Computed values

gas-phase reaction BiH2(OEt) → BiH2 + OEt by a collision-limit estimate on ωB97M(2)//PBE0-D3(BJ) (remark: not checked against measurements) => log10 of the upper limit to the high-pressure-limit rate constant (s⁻¹) at 200 °C -7.1, log10 of the upper limit to the high-pressure-limit rate constant (s⁻¹) at 300 °C -2.6, log10 of the upper limit to the high-pressure-limit rate constant (s⁻¹) at 400 °C 0.6
gas-phase reaction YCp3(SMe2) → YCp3 + Me2S by a collision-limit estimate on PBE0-D3(BJ) (remark: not checked against measurements) => log10 of the upper limit to the high-pressure-limit rate constant (s⁻¹) at 200 °C 11.1, log10 of the upper limit to the high-pressure-limit rate constant (s⁻¹) at 300 °C 12.3, log10 of the upper limit to the high-pressure-limit rate constant (s⁻¹) at 400 °C 13.1